Computed values

When the abstraction reaction ScBr3 + SiCl3 → ScBr2 + SiBrCl3 in the gas phase is calculated with PBE0-D3(BJ)//ωB97X-D3(BJ) (remark: the same calculation in ωB97M-V missed its lab check on transition metals' reaction enthalpies), the reaction enthalpy at 298 K is 50.5 kJ/mol.
When an N atom (bonded to 6 Ti at 2.08 to 2.20 Å; 3.0 Å from the defect's centre; 2.1 Å into the electrode from the electrode's outer plane) at an N vacancy (4.2 Å into the electrode from the electrode's outer plane) in a stack of TiN(001)/m-HfO2(010)/TiN(001) stack is calculated with PBEsol ΔSCF on r²SCAN geometries (remark: atoms' shifts narrowly missed their lab check; one small model of the interface; the stack has a lower, rebuilt form), the core-level N 1s binding energy (from the Fermi level, calibrated to one measured line) is 397.41 eV, the core-level N 1s binding-energy shift (relative to the mean line inside the electrode without the defect) is 0.15 eV, the initial-state part of the N 1s shift (relative to the mean line inside the electrode without the defect) is 0.10 eV and the final-state (screening) part of the N 1s shift (relative to the mean line inside the electrode without the defect) is 0.05 eV.
We ran LAK on r²SCAN geometries on the metal with the most spin at an O vacancy holding one H (charge 0; with one electron trapped on metals) in amorphous InGaZnO4 of low density (5.53 g/cm³) (remark: not checked against measurements; a learned potential made the glass; the isotropic part lacks core polarization; such forms are almost never the stable ones; most sites may ionize in a larger cell; some sites aren't minima in HSE06) and found that its isotropic ¹¹⁵In hyperfine coupling (mean over 21 sites where that is In) is 4929 MHz, its isotropic ¹¹⁵In hyperfine coupling (lowest of 21 sites where that is In) is 2350 MHz, its isotropic ¹¹⁵In hyperfine coupling (highest of 21 sites where that is In) is 9100 MHz, its scatter (1σ) of the isotropic ¹¹⁵In hyperfine coupling (over 21 sites where that is In) is 1739 MHz and its isotropic ¹¹⁵In hyperfine coupling (mean over the 8 sites where it's bonded to 4 O) is 4580 MHz.
When As_In point defect close to the HfO2/InAs(001) interface, In-terminated on the InAs side (3.5 Å into the InAs from interface 2, the lower cation-terminated (001) face of InAs against HfO2, at a site bonded to 4 As) is calculated with hybrid DFT (HSE06) (remark: one site in one model; one charge is only metastable; this method missed its lab check), the transition level above valence band of amorphous HfO2 (+2/0) is 2.64 eV, the transition level below conduction band of amorphous HfO2 (+2/0) is 2.91 eV, the transition level above valence band of InAs (+1/0) is 0.46 eV, the transition level below conduction band of InAs (+1/0) is -0.21 eV, the transition level above valence band of amorphous HfO2 (+1/0) is 2.58 eV and the transition level below conduction band of amorphous HfO2 (+1/0) is 2.98 eV.